Computed values

Crystal & Symmetry & System & Theory & Vertical distance of fluorine above the slab's uppermost atom [Å] & d_min(F_ads–Si) [Å] \\
\hline
nickel monosilicide & Pnma & free-standing 1.11 nm thick (001) film, 16 atomic layers, both faces Si-terminated and cut 0.59 Å above the next Ni layer, with 5.9 F atoms/nm² adsorbed in an ordered layer on the top face & r2SCAN & 1.57 & 1.61 \\